{"compound": "La2NiIn10", "space_group": "I4/mmm", "method": "r²SCAN", "permittivity at 633 nm (ε1)": -6.4, "permittivity at 633 nm (ε2)": 27}
{"compound": "TaIr2Pd", "space_group": "P4/mmm, #123", "method": "r²SCAN", "electrons per atom (filled shells, Ta 5d)": 3.8, "band centre from the Fermi level (filled shells, Ta 5d) [eV]": -3.93, "electrons per atom (filled shells, Ir 5d)": 7.9, "band centre from the Fermi level (filled shells, Ir 5d) [eV]": -3.49, "electrons per atom (filled shells, Pd 4d)": 9.1, "band centre from the Fermi level (filled shells, Pd 4d) [eV]": -4.25}
{"compound": "Mg4CdS5", "space_group": "I-4m2, #119", "method": "HSE", "theoretical band gap [eV]": 3.74}
{"compound": "Sr2Ti2As2OF2", "space_group": "I4/mmm", "method": "r²SCAN", "distance to the next valence band of its spin [eV]": 0.00}
{"compound": "C12H8Cl3NO2S", "space_group": "P-1, #2", "method": "r2SCAN+rVV10", "volume [Å³ per atom]": 11.8}
{"compound": "Fe3Ni6Ir", "space_group": "P21/m, #11", "system": "193Ir Mössbauer spectrum", "method": "r²SCAN", "isomer shift against Ir metal (Ir) [mm/s]": 0.93}
{"compound": "Rh6IrPt", "space_group": "P4/mmm, #123", "method": "r²SCAN", "energy of formation [eV per atom]": -0.03}
{"compound": "RbLiBeTe2", "space_group": "I-4m2", "method": "r2SCAN+rVV10", "electron density of states mass [m_e]": 0.43, "effective density of conduction states at 300 K [per cm³]": 7e+18, "distance to the next conduction band [eV]": 0.57, "hole mass [m_e]": 0.77, "hole density of states mass [m_e]": 4.7, "effective density of valence states at 300 K [per cm³]": 2.6e+20}
{"compound": "VO2", "space_group": "I4/m, #87", "method": "r2SCAN+U", "other spins edge below the valence band top [eV]": 1.55, "other spins edge above the conduction band bottom [eV]": 0.82}
{"compound": "Zn2Ti2SnO7", "space_group": "Cmcm", "method": "r2SCAN shifted to the HSE06 gap", "refractive index at long wavelengths": 2.10, "electronic permittivity": 4.41, "refractive index at 589 nm": 2.18, "birefringence at long wavelengths": 0.146, "birefringence at 589 nm": 0.164, "Abbe number": 19}
{"compound": "Sc7Pt2Se2", "space_group": "Imm2", "method": "r²SCAN", "mean Bader basin volume (Sc) [Å³]": 13.3, "mean Bader basin volume (Pt) [Å³]": 37.3, "mean Bader basin volume (Se) [Å³]": 29.8}
{"compound": "Ca2AlNbO6", "space_group": "I4/m, #87", "method": "r²SCAN", "electron mass (in the ab plane) [m_e]": 1.9, "electron mass (along c) [m_e]": 1.1}
{"compound": "K3Hg11", "space_group": "Immm, #71", "method": "r²SCAN", "interband ε2 (3 eV)": 11, "interband ε2 (5 eV)": 2.1}
{"compound": "SrGa6", "space_group": "P4/mmm", "method": "r²SCAN", "mean Bader basin volume (Sr) [Å³]": 18.9, "mean Bader basin volume (Ga) [Å³]": 21.2}
{"compound": "CaAgTeBr", "space_group": "R-3m, #166", "method": "r2SCAN+rVV10", "nearest neighbours (Ag–Te) [Å]": 2.84, "nearest neighbours (Ca–Br) [Å]": 2.94}
{"compound": "Sr3Al4O9", "space_group": "P-1, #2", "method": "r²SCAN", "mean Bader basin volume (Sr) [Å³]": 18.1, "mean Bader basin volume (Al) [Å³]": 3.5, "mean Bader basin volume (O) [Å³]": 17.9}